Calculated properties

| Formula | Space group | Functional | Result |
|---|---|---|---|
| AlSiTe3 | P-31m, trigonal | r²SCAN+rVV10 | magnetic moment 0.00 Bohr magnetons per atom |
| RbLiCd3S4 | Cm | r²SCANh | computed direct gap Eg^dir 2.70 eV; computed band-gap energy (incl. SOC) 2.68 eV; calculated density 4.16 g/cc; energy relative to competing phases 10 meV/atom |